DFT results

Q: What does r2SCAN meta-GGA give for tetragonal GaIrNiTa (No. 119)?
A: The mean Bader basin volume (Ta) is 12.8 Å³, the mean Bader basin volume (Ni) is 12.0 Å³, the mean Bader basin volume (Ir) is 20.0 Å³ and the mean Bader basin volume (Ga) is 12.1 Å³.

Task: estimate the r2SCAN meta-GGA result for Ca6Au5As (Immm).
Answer: mean Bader basin volume (Ca) 13.8 Å³, mean Bader basin volume (Au) 32.9 Å³ and mean Bader basin volume (As) 34.8 Å³

Task: estimate the r2SCAN meta-GGA result for orthorhombic Cu₃IrSr (No. 63).
Answer: mean Bader basin volume (Sr) 17.5 Å³, mean Bader basin volume (Ir) 20.9 Å³ and mean Bader basin volume (Cu) 15.6 Å³

Q: What does r2SCAN meta-GGA give for tetragonal Pt₉Mn₂Ta (No. 123)?
A: The mean Bader basin volume (Ta) is 11.4 Å³, the mean Bader basin volume (Mn) is 9.8 Å³ and the mean Bader basin volume (Pt) is 16.8 Å³.

Q: What does r2SCAN+U give for triclinic Fe₃Ca₂O₈ (No. 2)?
A: The mean Bader basin volume (Ca) is 12.2 Å³, the mean Bader basin volume (Fe) is 7.2 Å³ and the mean Bader basin volume (O) is 13.9 Å³.

Task: estimate the r2SCAN meta-GGA result for Fe2RuSi (Pmmm).
Answer: mean Bader basin volume (Fe) 10.6 Å³, mean Bader basin volume (Ru) 15.8 Å³ and mean Bader basin volume (Si) 11.4 Å³

Q: What does r2SCAN meta-GGA give for Y8IrIn2 (C2/m)?
A: The mean Bader basin volume (Y) is 22.5 Å³, the mean Bader basin volume (Ir) is 43.9 Å³ and the mean Bader basin volume (In) is 44.5 Å³.

Task: estimate the r2SCAN meta-GGA result for UNi4In (F-43m).
Answer: mean Bader basin volume (U) 18.8 Å³, mean Bader basin volume (Ni) 12.6 Å³ and mean Bader basin volume (In) 16.6 Å³